Computed values

r2SCAN+rVV10 gives C10H17O2PS (C2) an effective mass of electrons of 2.70 m0. r2SCAN+rVV10 gives K₃ScCl₆ (P2₁/c) an effective mass of electrons of 22.00 m0. r2SCAN predicts that Cu2CdGeSeS3 (Cm) has an effective mass of electrons of 0.14 m0. r2SCAN predicts that CaBi₇Ti₆O₂₄ (P1) has an effective mass of electrons of 4.30 m0. r2SCAN+rVV10 predicts that Ba3Pb2Cl10 (R-3m) has an effective mass of electrons of 1.30 m0. r2SCAN+rVV10 predicts that Cs2CdGeS4 (Fddd) has an effective mass of electrons of 0.91 m0. r2SCAN+rVV10 predicts that Na₂S·5H₂O (Cmcm) has an effective mass of electrons of 0.43 m0. r2SCAN+U gives CsScVF₆ (Imma) an effective mass of electrons of 5.30 m0. r2SCAN+U gives NaCo₂InF₈ (Cmmm) an effective mass of electrons of 0.60 m0. r2SCAN+rVV10 gives LiAuThTe₃ (Cmcm) an effective mass of electrons of 0.89 m0. r2SCAN gives IrIn₂Ga (I4₁/amd) an effective mass of electrons of 0.85 m0. r2SCAN gives SrGdAgS₃ (C2/m) an effective mass of electrons of 0.48 m0. r2SCAN gives Sc3RhS6 (R-3) an effective mass of electrons of 1.10 m0. r2SCAN+rVV10 predicts that Ba₃TeO₄Br₂ (Amm2) has an effective mass of electrons of 1.40 m0. r2SCAN predicts that AgNb3O8 (Ibam) has an effective mass of electrons of 1.80 m0. r2SCAN gives Zn₂SnGeN₄ (Pmn2₁) an effective mass of electrons of 0.14 m0. r2SCAN+U gives Ni₂MnV₃(PO₄)₆ (P1) an effective mass of electrons of 15.00 m0. r2SCAN+rVV10 gives Tl2USnTe4 (P2/m) an effective mass of electrons of 6.00 m0. r2SCAN+rVV10 predicts that CsLiAgCl3 (Cmcm) has an effective mass of electrons of 0.44 m0. r2SCAN predicts that SrPdO₂ (Cmcm) has an effective mass of electrons of 1.20 m0. r2SCAN+rVV10 gives C₁₃H₁₄CdCl₂N₂ (P2/c) an effective mass of electrons of 1.40 m0. r2SCAN+rVV10 predicts that K₂MnTe₂ (Ibam) has an effective mass of electrons of 5.80 m0. r2SCAN predicts that SrCaSi (Pnma) has an effective mass of electrons of 0.28 m0. r2SCAN+rVV10 predicts that K₃La₂PmTe₆ (C2/m) has an effective mass of electrons of 0.55 m0.